We ran r2SCAN on a (100) slab of ScRu2P2 (space group I4/mmm) (6.0 Å film) and found that its D(E) averaged from about 0.2 eV below to about 0.2 eV above EF is 0.587 states/eV per atom.

We ran PBEsol on IrBiSb (space group P21/c) and found that its bulk modulus B is 117 GPa.

When TaNb2 (space group Cmmm) is calculated with PBEsol, the computed energy band gap is 0.00 eV.

We ran r2SCAN on a (110) slab of B2 thorium monoantimonide (16.2 Å film) and found that its work function Φ is 3.54 eV.

When Y6N5F (space group C2/m) is calculated with PBEsol, the elastic-constant Debye temperature TD is 575.9 K.

We ran r2SCAN on rubidium at the barium position (12-fold site) in Ba2CaAu (space group R3m) (7.14% Rb) and found that its D(E) averaged from about 0.4 eV below to about 0.4 eV above EF is 1.038 states/eV per atom.

When neutral hydrogen in an interstitial position in Ta4CoP (space group P4/mcc) (24-atom cell) is calculated with LDA, the D(E) averaged from about 0.4 eV below to about 0.4 eV above EF is 0.707 states/eV per atom.

We ran MACE-MPA-0 (machine-learned potential) on WRuNi2 (space group I4/mmm) and found that its Hill-averaged shear modulus GH is 106.0 GPa, its VRH Young's modulus is 282.8 GPa, its elastic modulus C11 is 361.1 GPa, its elastic modulus C12 is 257.8 GPa, its elastic modulus C13 is 222.2 GPa and its elastic modulus C33 is 419.3 GPa.

We ran HSE06 on ordered In0.8Al0.2P0.4Sb0.6 (space group Imm2) and found that its E_f is -0.25 eV per atom.

When a neutral Cl vacancy in a sheet of RuTlOCl4 (28-atom cell, from the pure elements) is calculated with SevenNet-l3i5 (machine-learned potential), the E_f is 0.45 eV.

When the (100) surface of La3AuAg3 (space group Imm2) (9.3 Å film) is calculated with r2SCAN, the computed energy band gap is 0.00 eV.

We ran r2SCAN on AgIn4AlTe8 (space group P-42m) and found that its E_f is -0.45 eV per atom.